Crystal & Space group & System & Functional & Remark & Result \\
\hline
extra O atom at an interstitial site near the amorphous Al$_2$O$_3$/amorphous InGaZnO$_4$ interface & - & z = 4.4 Å into a-InGaZnO$_4$ (z = 0 at interface 1), nearest bonded atoms 2 O at q = +2, 2 Ga and 1 Zn at q = -2 & DFT-r2SCAN & one site in one model; one charge is only metastable; the glass itself may hold the carrier; the defect moves or rebonds away from this site; its depth differs with its charge; the same calculation in HSE06 missed its lab check & trap energy E$_T$ − E$_V$ for the +1/0 transition, with respect to the a-InGaZnO$_4$ valence band -0.07 eV \\
HfO$_2$/SiO$_2$ bilayer on Si(110) & - & Si dangling bond (backed by three Si, a centre of the Pb family) near the interface, 0.8 Å into the Si from interface 4, the lower (110) face of Si against SiO2, total charge 0, reaction: Si• + H2 → Si-H + H & DFT-HSE06 & one path at one site in one model; the released atom ends up bonded, not free; this method missed its lab check & forward reaction barrier 0.61 eV; activation energy of the reverse reaction 0.65 eV; reaction energy -0.04 eV \\
C & Fd$\bar{3}$m, no. 227 & Re$_{C}$ center, charge +1, spin 1, about Td symmetry, nucleus: C with 4 C at 1.54 to 1.56 Å, 2.97 Å from the atom with the most spin, mean of 12 alike & PBEsol on HSE06 geometries & - & isotropic HFCC for ¹³C -0.49 MHz; anisotropic ¹³C HFC A$_{aniso}$ (A∥ = A$_{iso}$ + 2A_aniso) 0.64 MHz; integrated spin magnetization in the atom's Voronoi volume 0.002 electrons \\
amorphous In$_2$O$_3$ & - & In atom (bonded to 4 O at 2.09 to 2.13 Å), quenched structure 6, no defects & DFT-r2SCAN & such values missed their lab check, which had only other elements; a learned potential made the glass; the sign means little, as η is near 1 & ¹¹⁵In NQCC (C_Q) -279 MHz; EFG asymmetry parameter η 0.91 \\
gas-phase ion-pair formation e⁻ + Zr(tBu)(OMe)3 → Zr(OMe)3⁺ + tBu⁻ + e⁻ & - & - & ωB97M-V//ωB97X-D3(BJ) & not checked against measurements & thermochemical reaction threshold ΔE(0 K) 8.62 eV \\
amorphous ternary oxide containing gallium and zinc in a mole ratio of 2 to 1 & - & O atom (bonded to 2 Ga and 1 Zn; 3.71 Å from the defect) at interstitial H (charge -1; as a hydroxyl; nearest metals Ga at 2.4 Å, Ga at 2.4 Å, Ga at 2.7 Å, Zn at 2.8 Å and Ga at 3.1 Å) & HSE06 on r2SCAN geometries & such values missed their lab check; a learned potential made the glass; metals trap two of the electrons; includes a lasting rearrangement of the glass & oxygen-17 quadrupolar coupling C_Q 5.55 MHz \\
amorphous 1:1:4 indium-gallium-zinc oxide & - & In atom (bonded to 6 O at 2.10 to 2.46 Å), quenched structure 5, no defects & HSE06 on r2SCAN geometries & such values missed their lab check, which had only other elements; a learned potential made the glass & ¹¹⁵In NQCC (C_Q) 215 MHz \\
second transition state in the aqueous cleavage of the Sn-O bond of Sn(OH)3-OIn(OH)2(H2O) (a cluster model of an oxide of In, Ga, Zn or Sn, such as IGZO or ITO) by H3PO4 & - & 3 further explicit waters, etchant at 1 mol/L, a path on which the metal first binds the new group; at this point: H transfer & B3LYP-D4/C-PCM & - & Sn-O bond distance (bond to the leaving group) 2.354 Å; abs(ν$_{imag}$) 402 1/cm \\
clean ($\bar{1}$11) facet of m-HfO$_2$ & - & band of the rock of CH3 bonded to Si (mixed with the antisymmetric Si-C stretch of CH3 bonded to Si; the 3rd highest in wavenumber of 3 such; 3 modes per cell) at the reacting site after the step SiMe3Cl → SiMe3* + Cl*, cell area 1.3 nm² & r2SCAN+rVV10 & such values missed their lab check in r2SCAN+rVV10; the product may have lower forms & min. harmonic freq. in the band 670 1/cm; harmonic frequency ω of the band's highest-frequency mode 694 1/cm \\
aqueous oxidation of the Ge-H bond of Ge(GeH3)3-H (a cluster model of germanium) by peracetic acid with HF & - & one-step oxidation by 1 molar preassociated etchant with 3 added explicit waters & ωB97M-V/SMD//B3LYP-D4 & this method missed its lab check; B3LYP-D4 and ωB97M-V disagree, so the saddle may be misplaced; probably too high, as this functional overestimates saddles with a long O-O bond; ωB97M-V's barriers for Ge and SiGe are far above those from measured etch rates & gas-phase electronic energy component of the Gibbs free energy of activation at 25 °C 89.7 kJ/mol; implicit solvation contribution to the free energy barrier at 25 °C -19.3 kJ/mol; ΔZPVE term in ΔG‡ (25 °C) -4.8 kJ/mol; thermal enthalpy term ΔH‡_therm of the Gibbs energy of activation at 25 °C 3.6 kJ/mol; −TΔS‡ at 25 °C 47.6 kJ/mol \\
β-Si3N4 & P63/m & C on Si's site next to Hf on Si's site, net spin 0 μB at charge 0 and 1 μB at charge -1 & DFT-HSE06 & such energies were too low in their lab check & vertical emission energy for radiative electron capture at charge state 0 1.49 eV; vertical excitation energy from the defect level to the CBM, initial charge state -1 3.32 eV; photon energy of vertical emission on hole capture at charge -1, if radiative 2.45 eV; vertical optical transition energy for hole ionization at q = 0 4.28 eV \\
dimerized Si$_{0.5}$Ge$_{0.5}$(100)-(2×1) with all dimer atoms singly capped by hydrogen & - & etch step (*Ge)2(*SiH)Ge• + SF4(g) → (*Ge)2(*SiH)GeF + SF3(g) (the dangling bond taking F from SF4), 1.22 nm² surface cell & HSE06-D3(BJ)//r2SCAN+rVV10 with a ωB97M-V cluster correction & not checked against measurements; one random arrangement of the alloy & E$_{ads}$ = E(surface + reactant) − E(surface) − E(reactant) -0.18 eV \\